orthorhombic TlInCl2 (Amm2) was studied in r²SCAN+rVV10 (on a learned potential's structures, which DFT didn't relax again where its forces were small, with any size correction from that potential's own relaxations), where its migration barrier for Cl by vacancies in all three directions equals 0.58 eV.